Compound; Space group; Theory; Result
In4CuPtSr2; Amm2; r2SCAN meta-GGA; "mean Bader basin volume V_Bader of Sr 20.0 Å3; mean Bader basin volume V_Bader of Pt 28.0 Å3; mean Bader basin volume V_Bader of Cu 19.8 Å3; mean Bader basin volume V_Bader of In 27.2 Å3"
La2SbTe; P4/mmm; r2SCAN+rVV10; "mean Bader basin volume V_Bader of La 24.6 Å3; mean Bader basin volume V_Bader of Sb 44.9 Å3; mean Bader basin volume V_Bader of Te 42.7 Å3"
Pd5Sb2Se2; C2/m; r2SCAN meta-GGA; "mean Bader basin volume V_Bader of Pd 18.4 Å3; mean Bader basin volume V_Bader of Sb 21.1 Å3; mean Bader basin volume V_Bader of Se 23.1 Å3"
C18H12CuN6S4; P-1; r2SCAN+rVV10; "mean Bader basin volume V_Bader of Cu 14.6 Å3; mean Bader basin volume V_Bader of C 10.5 Å3; mean Bader basin volume V_Bader of N 19.4 Å3; mean Bader basin volume V_Bader of H 5.2 Å3; mean Bader basin volume V_Bader of S 27.5 Å3"
Al3VTi6; P21/m; r2SCAN meta-GGA; "mean Bader basin volume V_Bader of Ti 13.8 Å3; mean Bader basin volume V_Bader of V 19.1 Å3; mean Bader basin volume V_Bader of Al 20.6 Å3"
Lu2CBr2; P-3m1; r2SCAN+rVV10; "mean Bader basin volume V_Bader of Lu 13.5 Å3; mean Bader basin volume V_Bader of C 19.1 Å3; mean Bader basin volume V_Bader of Br 31.9 Å3"
MgSnF4; P-1; r2SCAN meta-GGA; "mean Bader basin volume V_Bader of Mg 4.5 Å3; mean Bader basin volume V_Bader of Sn 20.1 Å3; mean Bader basin volume V_Bader of F 13.9 Å3"
Bi2La5O12; C2/m; r2SCAN meta-GGA; "mean Bader basin volume V_Bader of La 19.5 Å3; mean Bader basin volume V_Bader of Bi 13.5 Å3; mean Bader basin volume V_Bader of O 16.0 Å3"
AlScB4; Pbam; r2SCAN meta-GGA; "mean Bader basin volume V_Bader of Sc 9.7 Å3; mean Bader basin volume V_Bader of Al 4.2 Å3; mean Bader basin volume V_Bader of B 10.5 Å3"
IrCo3; P-6m2; r2SCAN meta-GGA; "mean Bader basin volume V_Bader of Co 10.9 Å3; mean Bader basin volume V_Bader of Ir 14.9 Å3"
C11H10Cl2CuIN2S2; P-1; r2SCAN+rVV10; mean Bader basin volume V_Bader of Cl 29.9 Å3
Zn3La2Si; Fmmm; r2SCAN meta-GGA; "mean Bader basin volume V_Bader of La 23.7 Å3; mean Bader basin volume V_Bader of Zn 20.9 Å3; mean Bader basin volume V_Bader of Si 26.4 Å3"
InScLa2O6; P21/c; r2SCAN meta-GGA; "mean Bader basin volume V_Bader of La 18.2 Å3; mean Bader basin volume V_Bader of Sc 8.2 Å3; mean Bader basin volume V_Bader of In 11.2 Å3; mean Bader basin volume V_Bader of O 13.5 Å3"
Al2Ir2MnCrTi2; P-4m2; r2SCAN meta-GGA; "mean Bader basin volume V_Bader of Ti 9.1 Å3; mean Bader basin volume V_Bader of Cr 12.8 Å3; mean Bader basin volume V_Bader of Mn 14.0 Å3; mean Bader basin volume V_Bader of Ir 26.9 Å3; mean Bader basin volume V_Bader of Al 6.0 Å3"
BaAg2SiSe3S; Cm; r2SCAN+rVV10; "mean Bader basin volume V_Bader of Ag 22.6 Å3; mean Bader basin volume V_Bader of Ba 26.7 Å3; mean Bader basin volume V_Bader of Si 7.4 Å3; mean Bader basin volume V_Bader of Se 30.7 Å3; mean Bader basin volume V_Bader of S 27.8 Å3"
Y4RuGe8; Pmm2; r2SCAN meta-GGA; "mean Bader basin volume V_Bader of Y 15.7 Å3; mean Bader basin volume V_Bader of Ru 20.1 Å3; mean Bader basin volume V_Bader of Ge 23.4 Å3"